At the DFT-r2SCAN level, the Si vacancy (V_Si) in zircon (ZrSiO4) (total spin moment of 1 μB in the -3 charge state and 0 μB in the -4 charge state) (remark: one charge is never the lowest (negative U); this method missed its lab check) shows a (-4/-3) CTL above the VBM of 1.98 eV and a (-4/-3) CTL below the CBM of 3.25 eV.

At the transition-state theory on HSE06//r2SCAN+rVV10 with r2SCAN+rVV10's prefactor level, an isolated Al atom adsorbed on 1L-WS2 at +1.5% biaxial strain (remark: the same calculation in r2SCAN+rVV10 missed its lab check on barriers; the program warned about an electronic state; may depend on the cell and k-mesh) shows an adatom hop rate per path along the easy diffusion direction at 25 °C of 2.5e+08 s⁻¹, an adatom hop rate per path along the easy diffusion direction at 100 °C of 1.9e+09 s⁻¹, an adatom hop rate per path along the easy diffusion direction at 250 °C of 2e+10 s⁻¹ and an adatom hop rate per path along the easy diffusion direction at 400 °C of 7.3e+10 s⁻¹.

At the DFT-r2SCAN level, a Ga dangling bond (backed by three N) near the interface of SiO2 on the polar faces of GaN (0.7 Å into the GaN from interface 1, the Ga face, (0001), of GaN against SiO2, total charge 0, reaction: Ga• + HCl → Ga-Cl + H) (remark: one path at one site in one model; the released atom ends up bonded, not free; an end point may not be fully relaxed; not checked against measurements) shows a FS energy referenced to the separated reactants, neutral dangling bond and gas-phase HCl of 0.98 eV.

At the PBEsol + Landauer transport level, silver at a Σ5 (001) twist grain boundary in face-centered cubic iridium (taking the place of iridium atoms, 2.71 solute atoms per square nanometre) (remark: the same calculation in r2SCAN missed its lab check on pure metals' clean boundaries; may not be converged) shows a solute-induced increase in specific grain boundary resistance of 0.149 fΩ m², an AR of 0.750 fΩ m², an electron reflection coefficient R (mean) of 60.5 % and an area-normalized Landauer conductance of 0.8063 ×10¹⁵ S/m².

At the rev-vdW-DF2 on r2SCAN+rVV10 geometries level, the reaction Si-O + H2 → Si-H + H-O of one molecule with one Si-O bond in MgSiO3 in non-crystalline form (at a 1.68 Å scissile bond chosen as representative, where the attacked silicon has 4 O ligands and the leaving oxygen binds 2 Si and 1 Mg at 90° and 154° to the bond) (remark: the same calculation in r2SCAN+rVV10 missed its lab check on reaction energies; a learned potential made the glass; other bonds change too; the search is unsure in glasses with a metal) shows an E(product) − E(empty glass) − E(free molecule) of 1.55 eV.

At the PBEsol on rescaled r2SCAN geometries level, a freestanding 1.22 nm (112) film of tetragonal diplatinum silicide (Pt2Si) (I4/mmm) (6-layer slab at 300 K, current in the [1-10] direction) (remark: not checked against measurements) shows a ballistic conductance per unit width of 6.63 G₀/nm, a Sharvin conductance per unit area of 0.422 ×10¹⁵ S/m², a bulk-normalized ballistic conductance per area of 0.779 and an electrical conductivity normalized to the bulk value for the same constant relaxation time of 0.468.

At the DFT-r2SCAN level, the Li–B complex (Li_Be–B_Be) in bromellite (beryllium oxide) (charge 0, atom: O with 1 B at 1.45 Å, 2 Be at 1.66 to 1.67 Å and 1 Li at 1.86 Å, 1.4 Å from the defect) shows an O Bader charge q (ground state) of -1.66 e and a Bader charge difference Δq of O (defective minus pristine crystal) of 0.06 e.

According to DFT-r2SCAN, an In atom (bonded to 5 O; 3.91 Å from the defect) at an O vacancy with one H 2.8 Å away (charge -1; as H on metal; the missing O was bonded to 3 In; the metals nearest to the vacant site are In at 1.5 Å, In at 1.9 Å, In at 2.3 Å, In at 2.8 Å and In at 3.4 Å) in amorphous In-Zn oxide (In:Zn = 5:1) (remark: such values missed their lab check, which had only other elements; a learned potential made the glass; metals trap two of the electrons, and in HSE06 such forms are almost never as stable as charge +1) has a ¹¹⁵In quadrupolar coupling constant C_Q of -146 MHz and a η_Q of 0.89.

According to r2SCAN molecular dynamics, the recoil ejection of AlBr from the surface of initially clean Al(110) surface with Br at a coverage of 4.4 × 10¹⁴ cm⁻² (2.917 eV outward recoil normal to the surface applied to all of AlBr including shared ligands, one trajectory, 7 Al-Al and 1 Br-Al bonds to the surface, Al 2.40 Å below the highest atom, A = 0.90 nm², T = 0 K) has a normal component of the AlBr kinetic energy after 280.56 fs of 0.21 eV.

According to DFT-r2SCAN, Sc,Mo:HfO2, orthorhombic Pbcn, 6.25% Sc + 3.12% Mo on cation sites (no applied stress, one SQS realization with cell contents Hf29Sc2MoO64) (remark: not checked against measurements) has a shortest cell edge in the pseudocubic setting of 4.894 Å, a pseudocubic lattice parameter b_pc, with a_pc ≤ b_pc ≤ c_pc of 5.215 Å and a largest of the three pseudocubic cell lengths of 5.739 Å.

According to transition-state theory with Eckart tunneling on PW6B95-D3(BJ)//ωB97X-D3(BJ), the gas-phase abstraction AlH(CH3)2 + CF3 → AlH(CH2)(CH3) + CHF3 has a log₁₀ of the rate coefficient in cm³ molecule⁻¹ s⁻¹ at 100 °C in the high-pressure limit of -17.8, a log₁₀ of the rate coefficient in cm³ molecule⁻¹ s⁻¹ at 200 °C in the high-pressure limit of -17.1, a log₁₀ of the rate coefficient in cm³ molecule⁻¹ s⁻¹ at 300 °C in the high-pressure limit of -16.6 and a log₁₀ of the rate coefficient in cm³ molecule⁻¹ s⁻¹ at 400 °C in the high-pressure limit of -16.2.

According to HSE06 on r2SCAN+rVV10 geometries, a bilayer of WSiGeN4 (N-Si-N-W-N-Ge-N from the bottom) on WSiGeN4 (N-Ge-N-W-N-Si-N from the bottom) in AbBcBbA BcCaCcB stacking (sites lettered from the bottom, anions in capitals) (remark: not checked against measurements) has a mean on-site electrostatic potential of the top layer with respect to that of the bottom layer of 148.8 mV.

At the DFT-r2SCAN level, substitutional Hf on the Cu site in amorphous Cu50Zr50 (arithmetic mean over sites) (remark: a learned potential made the glass) shows a local magnetic moment of Hf of 0 μB and a minimum interatomic distance to Hf of 2.56 Å.

According to RPBE on r2SCAN+rVV10 geometries, the Mo(110)/w-Al0.67Sc0.33N(0001)/Mo(110) capacitor in short circuit (8 cation planes thick, ordered alloy with zigzag chains of the rarer cation, bcc Mo strained to fit the film, abrupt single-domain model, with Al in place of all the outermost cations at its top interface, polarized away from the top interface) (remark: the same calculation in HSE06 missed its lab check) has an electron Schottky barrier height with polarization pointing away from the interface of 0.84 eV, an E_C − E_F at the interface that the polarisation points towards of 1.30 eV, a hole SBH at the interface on the tail side of the polarization vector of 2.21 eV and an E_F − E_V at the interface that the polarisation points towards of 1.75 eV.

At the DFT-r2SCAN level, a Zn atom (bonded to 5 O; 3.98 Å from the defect) at an O vacancy holding one H (charge +1; as H on metal; the missing O was bonded to 4 Zn; nearest metals Zn at 1.9 Å, Zn at 1.9 Å, Zn at 1.9 Å, Zn at 2.2 Å and Ga at 3.4 Å) in amorphous In-Ga-Zn-O (In:Ga:Zn = 5:1:6) (remark: such values missed their lab check; a learned potential made the glass) shows a QCC C_Q for Zn-67 of 18.4 MHz and a η_Q of 0.88.

According to DFT-PBEsol, randomly placed Al atoms on Co sites in CoAl (Pm-3m) (11.8 per 100 lattice sites, or 24% of the Co sites, begun with parallel moments) has a typical nearest-neighbour Co–Co separation of 2.86 Å, a typical separation of Co from its nearest Al neighbour of 2.41 Å and a typical nearest-neighbour Al–Al separation of 2.58 Å.

At the ωB97M-V/C-PCM//B3LYP-D4 level, hydrolytic cleavage of the silicon–germanium bond of the SiGe model compound Si(GeH3)2(OH)-GeH3 facilitated by aqueous H3PO4 (adduct-free direct pathway, 1 M etchant, 3 added explicit waters) (remark: this method missed its lab check; the change with temperature is unreliable; ωB97M-V's barriers for Ge and SiGe are far above those from measured etch rates) shows a log10 of the Eyring rate constant per bond (s⁻¹) at 80 °C and 1 M etchant of -4.4 and a log10 of the Eyring rate constant per bond (s⁻¹) at 160 °C and 1 M etchant of -3.3.

At the r2SCAN on r2SCAN+rVV10 geometries level, a surface W atom (bonded to 2 O and 10 W, and to O of the adsorbate; 1.1 Å below the adsorbate-free surface's top heavy atom) beside reacted HCOOH (split into CH2O (on W) and O (on W)) on half-monolayer (2×1) phase of O in triply coordinated sites on W(110) (coverage = 0.88/nm2) (remark: other products may be lower) shows a ground-state q_Bader(W) of 0.98 e and a final-state partial charge on W from Bader analysis, including the charge of the core hole of 0.44 e.

At the HSE06-D3(BJ)//r2SCAN+rVV10 level, the reaction GaCl3(g) → GaCl2* + Cl* (dissociative adsorption; GaCl2 goes to the Sn atom and Cl to the Ge atom) at the two atoms of one dimer (bare Ge and bare Sn) on otherwise H-covered Ge(001) with a (2×1) reconstruction (lateral cell area of 2.56 nm²) (remark: not checked against measurements) shows a pre-reaction adsorption energy, negative when bound of -2.13 eV and an E_rxn at the most stable site found (product vs. separated reactants) of -2.16 eV.

According to r2SCAN+rVV10, the etch step *OH + *OH → *O + H2O(g) (H2O forming from OH and a neighbouring OH; once the site has reacted with 2 HCl) on bare IrO2(110) (1.20 nm² cell) (remark: not checked against measurements; a structure isn't fully relaxed; the initial surface may have a lower form) has a reaction energy with the separated products as the final state of 3.84 eV.

According to HSE06 on r2SCAN geometries, an In atom (bonded to 5 O; 2.58 Å from the defect) at interstitial H (charge +1; as a hydroxyl; nearest metals In at 2.6 Å, In at 2.6 Å, Zn at 2.7 Å, In at 2.8 Å and In at 3.3 Å) in amorphous In-Ga-Zn-O (In:Ga:Zn = 10:1:1) (remark: such values missed their lab check, which had only other elements; a learned potential made the glass) has a ¹¹⁵In quadrupolar coupling constant C_Q of 257 MHz.

According to PBEsol with a finer k-mesh on r2SCAN+rVV10 geometries, ferroelectric orthorhombic (Pca2_1) Hf0.5Zr0.5O2(111) sandwiched between short-circuited Ir(111) electrodes (6 cation planes thick, ordered alloy, fcc Ir strained to fit the film, abrupt single-domain model, polarization counted from cubic fluorite, polarized from bottom to top, with one O vacancy in the outermost layer at the top interface, one per 45 Å², neutral cell) (remark: not checked against measurements) has a VFE (uncorrected, relative to O2 at 0 K) of 3.13 eV.

According to RPBE on r2SCAN geometries, Co replacing C (Co_C) in cubic hafnium carbide (HfC) (Fm-3m) (remark: not checked against measurements) has a solution energy of Co relative to bulk Co and diamond of 4.69 eV.

At the PBE0-D3(BJ)/SMD//B3LYP-D4 level, the aqueous cleavage of the Si-Ge bond of Si(OH)2-Ge on an edge of a ten-atom cage cut from silicon and capped with H, as on a (100) face, with Si elsewhere (a cluster model of SiGe) by HF2⁻ (3 additional explicit water molecules, 1 M etchant, associative mechanism) (remark: this method missed its lab check; the change with temperature is unreliable; ωB97M-V's barriers for Ge and SiGe are far above those from measured etch rates) shows a log10 of the Eyring rate constant per bond (s⁻¹) at 80 °C and 1 M etchant of 4.4.